MgCd3S4 in R3m, -4.5% biaxial strain in the (10-10) plane by optB88-vdW => computed lowest direct bandgap 1.233 eV